Task: estimate the DFT (r2SCAN) result for Al2InAs3 [No. 156] (+2.4% [0001] uniaxial strain).
Answer: frequency of the lowest Γ-point optical mode (negative values denote imaginary frequencies) 52.96 cm⁻¹

Q: What does LAK give for Cd4CCl4 [No. 139]?
A: The calculated bandgap is 1.16 eV.

Task: estimate the GW (G0W0 from PBEsol) result for Cs2Se [P63/mmc] (at 2 GPa).
Answer: calculated bandgap 3.56 eV

Task: estimate the GFN1-xTB (tight binding) result for Al2PAs [No. 46].
Answer: G_Hill 33.42 GPa, Hill Young's modulus EH 86.35 GPa, highest phonon frequency at q = 0 for the cell used in the calculation 388.8 cm⁻¹ and energy relative to the ordered R3m structure -1.144 meV per atom